Calculated properties

formula, space group, theory, volume per atom [Å³ per atom]
HfV2Pd2, Cmcm, PBEsol, 15